First-principles data

| Crystal | Symmetry | System | Theory | Result |
|---|---|---|---|---|
| MgV6P4 | P-6m2 | Sb substituting for P (6-fold site), 1 in 12 | DFT (r2SCAN) | unit-cell edge length a 7.313 Å; unit-cell edge length c 3.296 Å; ⟨dNN⟩ (dopant site, 6-fold coordination) 2.623 Å; relative change in mean atomic volume 2.651 % |
| NbCo5 | C2/c, No. 15 | point defect Ru_Co (next to 10 Co and 2 Nb), 1 out of 30 | DFT (PBEsol) | unit-cell edge length a 7.614 Å; b-axis lattice constant 4.394 Å; unit-cell edge length c 8.587 Å; ⟨dNN⟩ (dopant site, 12-fold coordination) 2.558 Å; relative change in mean atomic volume 0.774 % |
| La4Ir3Ga | Pmm2, No. 25 | point defect Co_Ir (site 2 of 3), 1 out of 12 | DFT (r2SCAN) | unit-cell edge length a 4.082 Å; b-axis lattice constant 4.509 Å; unit-cell edge length c 10.76 Å; ⟨dNN⟩ (dopant site, 9-fold coordination) 2.994 Å; relative change in mean atomic volume -0.674 % |
| TaFe2Ni9 | P4/mmm, No. 123 | - | DFT (PBEsol) | unit-cell edge length a 3.548 Å; unit-cell edge length c 10.57 Å |